Compound & Space group & System & Method & Result \\
\hline
TiFeSr2O6 & No. 225 & - & r2SCAN+U & mean atomic volume 12 Å3/atom \\
Pb2AcK & No. 225 & - & r2SCAN+rVV10 & crystallographic density Dx 8.09 g/cc; formation energy ΔEcp relative to the most competing phases 157 meV/atom; crystal binding energy relative to isolated atoms 3.12 eV/atom; total density of states (TDOS) at EF 0.58 per eV per atom \\
TiP-type HfAs & No. 194 & (10-10) surface plane & r2SCAN & surface energy σ 1.2 J m⁻² \\
TiSb2 (titanium diantimonide) & No. 140 & - & PBE & crystallographic density Dx 7.37 g/cc; formation energy ΔEcp relative to the most competing phases -52 meV/atom; crystal binding energy relative to isolated atoms 3.95 eV/atom; total density of states (TDOS) at EF 0.23 per eV per atom \\
BeKSb & No. 194 & - & r2SCAN+rVV10 & crystallographic density Dx 3.45 g/cc; formation energy ΔEcp relative to the most competing phases 20 meV/atom; crystal binding energy relative to isolated atoms 2.89 eV/atom \\
BiCaK & No. 62 & - & HSE06 & calculated Eg 1.4 eV \\
BaPd2Si & Pnma & - & r2SCAN & magnetic moment 0.0 μ_B/atom \\
Rh2Ti2Ba & No. 139 & - & r2SCAN & mean atomic volume 22 Å3/atom \\
La2O2Te (lanthanum oxytelluride) & No. 139 & - & r2SCAN+rVV10 & magnetic moment 0.0 μ_B/atom \\
TmB2C2 & No. 127 & - & r2SCAN & formation enthalpy -0.5 eV/atom \\
HS–Si(O)–O–Si–CH3 dimers at +1% strain & - & - & VASP (PBE, initial state) & O 1s CLS -0.33 eV; 2p core-level shift (CLS) of the left silicon atom 0.95 eV; Si 2p binding energy shift of the right atom 0.35 eV \\
AlInS3 & No. 9 & - & r2SCAN & formation enthalpy -1.0 eV/atom \\